Calculations on Rh3Pt7 [C2/m] with PET-MAD-S 1.6 (machine-learned potential) yield a volume of 14.9 Å³ per atom.
With DFT-r2SCAN, we obtain for the Cd_Li defect in LiSrBi [P4/nmm] (1 in 8) a lattice constant a of 4.839 Å, a lattice constant c of 7.643 Å, a mean distance from the doped site to its 4 nearest neighbours of 3.054 Å and a change in volume per atom of 1.381 %.
Calculations on a (100) slab of Rb2VCl3F [Immm] (10.5 Å film) with BEEF-vdW (remark: not the ground state) yield an electron affinity of 2.40 eV.
Calculations on Pd8Cu [I4/mmm] with PET-OMat-S (machine-learned potential) yield a shear modulus (Hill average) of 40.62 GPa, a Young's modulus (Hill average) of 112.2 GPa, an elastic constant C11 of 229.7 GPa, an elastic constant C12 of 97.39 GPa, an elastic constant C13 of 145.5 GPa and an elastic constant C33 of 182.7 GPa.
With rMS-RPBEl, we obtain for a (11-20) slab of KBiSSe [R3m] (10.4 Å film) (remark: doubtful: it includes the strain energy of another functional's geometry) a surface energy of 0.30 J/m².
Calculations on Mg3STe2 [Imm2] with GW (G₀W₀@r2SCAN) yield a calculated band gap of 3.56 eV.
With AM05, we obtain for the (11-20) surface of Pt3Cu [R-3m] (6.8 Å film) (remark: doubtful: it includes the strain energy of another functional's geometry) a surface energy of 2.45 J/m².
Calculations on the Nb_Te defect (6-fold site) in Te4O9 [R-3] (1 in 8) with DFT-PBEsol yield a calculated widest gap near the Fermi level of 2.293 eV and a calculated gap between filled and empty levels of 0.000 eV.
Calculations on the (0001) surface of BaPb3 [R-3m] (14.3 Å film) with DFT-PBEsol (remark: doubtful) yield a density of states within about 0.2 eV of the Fermi level of 0.454 states/eV per atom.
Calculations on a sheet of TiMnSe4 [C2/m] (1 layer) with r2SCAN+rVV10 yield a work function of 5.47 eV.
Calculations on a (100) slab of Ag2TeI4 [I4/m] (4.0 Å film) with DFT-HSE06 yield a calculated band gap of 0.00 eV.
With DFT-PBEsol, we obtain for a sheet of In3GaSe3S an electron affinity of 4.38 eV.
Calculations on YPt6Ga [P4/mmm] with TM yield a density of states within about 0.4 eV of the Fermi level of 0.594 states/eV per atom.
With DFT-HSE06, we obtain for a (001) slab of zirconium dodecaboride [Fm-3m] (3.7 Å film) a density of states within about 0.2 eV of the Fermi level of 0.364 states/eV per atom.
Calculations on the neutral Ru_Ga defect in YRu2Ga2B [P4/mmm] (24-atom cell) with DFT-r2SCAN yield a mean outward shift of the defect site's first shell of neighbours of 0.003 Å and a largest shift of a host atom of 0.092 Å.
Calculations on ordered Ba0.5Sr0.5Au3Ga2 [P6/mmm] with PET-OMat-S (machine-learned potential) yield an elastic Debye temperature of 162.7 K.
With PBEsol+DMFT, we obtain for a (100) slab of V4NiGa [Cmmm] (7.8 Å film) a largest lasting moment of a d shell in the paramagnet of 0.474 μB, a largest instantaneous moment of a d shell of 2.028 μB and a mass enhancement of the quasiparticles of 1.365.
With DFT-PBEsol, we obtain for BaMgPtGe2 [I-4m2] an energy of formation of -0.63 eV per atom.
Calculations on S substituting for O in rutile WO2 [P42/mnm] (25% S) with r2SCAN+SOC yield a density of states within about 0.4 eV of the Fermi level of 0.306 states/eV per atom.
With DFT-r2SCAN, we obtain for Al substituting for Si (4-fold site) in a sheet of Si2Te3 (1 in 16) a lattice constant a of 6.812 Å, a height between the outermost atoms of 3.666 Å, a mean distance from the doped site to its 4 nearest neighbours of 2.545 Å and a change in area per atom of 0.368 %.
With DFT-HSE06, we obtain for the (100) surface of TaW5 [C2/m] (19.0 Å film) a density of states within about 0.2 eV of the Fermi level of 0.399 states/eV per atom.
Calculations on the Sn_Al defect in LuAlB2O6 [R-3] (1 in 4) with DFT-PBEsol yield a net spin moment of the cell of 0.998 μB and a largest spin moment on one atom of 0.252 μB.
With DD-r2SCANH, we obtain for the S_F defect (site 2 of 5) in K2HTiF7 [P2_1/m] (1 in 28) (remark: doubtful: the result may have an error that comes from the set-up or the analysis) a largest spin moment on one atom of 0.472 μB.
Calculations on Y2IrNi [Fm-3m] with r2SCAN+rVV10 yield a density of states within about 0.4 eV of the Fermi level of 0.520 states/eV per atom.
Calculations on LaZrSbO6 [P312] with DFT-PBEsol yield a calculated smallest direct gap of 3.272 eV.
Calculations on a (100) slab of CsRbCaCl4 [I4mm] (5.3 Å film) with vdW-DF-C09 yield an ionization potential of 6.17 eV.
With DFT-r2SCAN, we obtain for a neutral Rb vacancy in RbKCa2Sb2 [P4mm] (24-atom cell, from the pure elements) a defect formation energy of 2.44 eV.
With DFT-HSE06, we obtain for Mn3CdGe2 [P6/mmm] an elastic constant C13 of 37.55 GPa, an elastic constant C33 of 118.0 GPa, an elastic constant C44 of 35.61 GPa, a largest spin moment on one atom of 4.038 μB, a Poisson's ratio (Hill average) of 0.224 and a longitudinal speed of sound in a polycrystal of 4.172 km/s.
With DFT-r2SCAN, we obtain for CrZn7Ir [Imm2] a volume of 14.0 Å³ per atom.
With v2-sregTM, we obtain for Cr substituting for Ta in Ta2GaC MAX phase [P63/mmc] (1 in 16) a density of states within about 0.4 eV of the Fermi level of 0.387 states/eV per atom.
Calculations on the Li_Cu defect in LaCu2Sb2Se2O4 [I4/mmm] (1 in 8) with SOGGA yield a density of states within about 0.4 eV of the Fermi level of 0.273 states/eV per atom.
Calculations on Cd substituting for In (11-fold site) in Cu2In3 [P-3m1] (1 in 18) with N12 (remark: doubtful: it includes the strain energy of another functional's geometry) yield a substitution energy of -0.15 eV.